DFT results

- BaLa₃SbTe₃ (P6₃mc): r2SCAN+rVV10 formation enthalpy -1.81 eV atom⁻¹
- Sr₃As₂O₄F₄ (P2₁/c): HSE06 hybrid DFT formation enthalpy -2.88 eV atom⁻¹
- Ta₄W₂Re₂O₂₃ (R32): r2SCAN+rVV10 formation enthalpy -2.44 eV atom⁻¹
- Mg₄RuBr₄Cl₆ (C2/m): r2SCAN+rVV10 formation enthalpy -1.72 eV atom⁻¹
- PbSc₇In₇GeF₄₈ (P1): r2SCAN0 formation enthalpy -3.51 eV atom⁻¹
- Hf₁₂C₈As₅ (P-6m2): r2SCAN meta-GGA formation enthalpy -1.03 eV atom⁻¹
- Cu₅SeS₃ (R3m): r2SCAN meta-GGA formation enthalpy -0.26 eV atom⁻¹
- Y₇Ir₆ (P4/mmm): r2SCAN meta-GGA formation enthalpy -0.80 eV atom⁻¹
- Cd₂InGaGe₂N₆ (Pna2₁): r2SCAN meta-GGA formation enthalpy -0.19 eV atom⁻¹
- Ga₄Al₂O₇ (Cmc2₁): HSE06 hybrid DFT formation enthalpy -2.21 eV atom⁻¹
- Ti20Mo4N23 (P4/mmm): r2SCAN meta-GGA formation enthalpy -1.70 eV atom⁻¹
- LiZn5Ti12O30 (Cm): r2SCAN meta-GGA formation enthalpy -2.87 eV atom⁻¹